crystal  system  theory  remark  free energy of adsorption with harmonic vibrational contributions at 200 °C and 10 Pa [eV]  free energy of adsorption with harmonic vibrational contributions at 300 °C and 10 Pa [eV]  free energy of adsorption with harmonic vibrational contributions at 400 °C and 10 Pa [eV]
SiBr3CH3(ads) on Si-terminated TiSi2(111), C54 phase  -  optB88-vdW//rev-vdW-DF2  the same calculation in rev-vdW-DF2 missed its lab check on binding energies  0.71  0.96  1.22
SiF2(CH3)2* on Mo(110)  -  r²SCAN+rVV10//rev-vdW-DF2  the same calculation in rev-vdW-DF2 missed its lab check on binding energies  0.58  0.81  1.04
MoCl4 adsorbed on the (110) facet of Mo3Si with Si as the terminating layer  -  optB88-vdW//rev-vdW-DF2  the same calculation in rev-vdW-DF2 missed its lab check on binding energies  -1.73  -1.44  -1.15
ScCl3 adsorbed on the Al/Sc-terminated Al3Sc(111) surface  -  RPBE//rev-vdW-DF2  the same calculation in rev-vdW-DF2 missed its lab check on binding energies  -0.45  -0.18  0.09
CO2 adsorbed on the (110) facet of Al3Ti with Al as the terminating layer  -  rev-vdW-DF2  this method missed its lab check on binding energies  0.33  0.58  0.82
CpH/Ir(211)  -  r²SCAN+rVV10//rev-vdW-DF2  the same calculation in rev-vdW-DF2 missed its lab check on binding energies  -2.34  -2.06  -1.78
W(CO)6(ads) on Si-terminated WSi2(112), tetragonal phase  -  rev-vdW-DF2  this method missed its lab check on binding energies  0.68  0.97  1.26
cyclo-CH2CH2CH2CHCH adsorption structure on NiSi(111) with Ni/Si surface termination  -  RPBE//rev-vdW-DF2  the same calculation in rev-vdW-DF2 missed its lab check on binding energies  0.66  0.95  1.23
EtCpH adsorbed on Al/Ni-terminated NiAl(110)  EtCpH: 1-ethylcyclopentadiene  rev-vdW-DF2  this method missed its lab check on binding energies  0.57  0.85  1.12
SiHF3* on Rh(111)  -  r²SCAN+rVV10//rev-vdW-DF2  the same calculation in rev-vdW-DF2 missed its lab check on binding energies; some starts fell apart, so it may be short-lived; the slab's lower magnetic state isn't used  0.75  0.96  1.17
surface-bound Mo(CO)6 on (001)-oriented, Mo/N-terminated beta-phase Mo2N  -  optB88-vdW//rev-vdW-DF2  the same calculation in rev-vdW-DF2 missed its lab check on binding energies  -1.96  -1.64  -1.32
CH3Cl adsorbed on the Al/Ir-terminated IrAl(110) surface  -  rev-vdW-DF2  this method missed its lab check on binding energies  0.67  0.89  1.10
PH3 adsorbed on Ni-terminated δ-Ni2Si(100) (axes b < a < c)  -  RPBE//rev-vdW-DF2  the same calculation in rev-vdW-DF2 missed its lab check on binding energies  0.07  0.29  0.50
CO adsorbed on Ru(0001)  -  rev-vdW-DF2  this method missed its lab check on binding energies  -0.89  -0.66  -0.44
atomic F adsorbed on Al-terminated θ-CuAl2(001)  -  RPBE//rev-vdW-DF2  the same calculation in rev-vdW-DF2 missed its lab check on binding energies  -4.25  -4.05  -3.85
WCl6* on W(110)  -  RPBE//rev-vdW-DF2  the same calculation in rev-vdW-DF2 missed its lab check on binding energies; some starts fell apart, so it may be short-lived  -0.43  -0.19  0.04